Formula, Symmetry, System, Method, Result
Sr2H4SeS3, "Cm, no. 8", -3% axial strain in the [001] direction, PET-OMat-S+D3(BJ) (machine-learned potential), lowest ω_opt(Γ) (< 0 if imaginary) 23.35 1/cm
Mg3BN3 (magnesium boron nitride), "P4/mmm, no. 123", +2.4% axial strain in the [001] direction, r2SCAN, lowest ω_opt(Γ) (< 0 if imaginary) 154.7 1/cm; isotropic average of the lattice thermal conductivity tensor at 300 K 15.82 W/m·K; phonon thermal conductivity κph in the plane normal to c at 300 K 17.75 W/m·K; mean κ_lat of the monoisotopic crystal at T = 300 K 16.27 W/m·K
Zr6WPt, "I4/mmm, no. 139", under 3 GPa pressure, r2SCAN, lowest ω_opt(Γ) (< 0 if imaginary) 103.2 1/cm
LiHg2BSe4, "I-4, no. 82", "+3% equibiaxial strain in (001), other strain components zero", PBE0, lowest ω_opt(Γ) (< 0 if imaginary) 32.08 1/cm
PdSnF6, R-3, +0.75% biaxial strain in the (0001) plane, r2SCAN, lowest ω_opt(Γ) (< 0 if imaginary) -45.15 1/cm
ZnN6, "P2_1/c, no. 14", "+1.5% uniaxial deformation along [010], cell otherwise fixed", rVV10, lowest ω_opt(Γ) (< 0 if imaginary) 28.57 1/cm
V5Al, "Cmmm, no. 65", under 20 GPa pressure, HSE06, lowest ω_opt(Γ) (< 0 if imaginary) 174.0 1/cm
BaPbBO3Br, "P3, no. 143", -2.4% (0001) biaxial strain, r2SCAN, "lowest ω_opt(Γ) (< 0 if imaginary) 28.58 1/cm; relative permittivity εr (electronic contribution, averaged over directions) 3.156; n_avg (long-wavelength limit, mean over directions) 1.777; ne − no -0.005"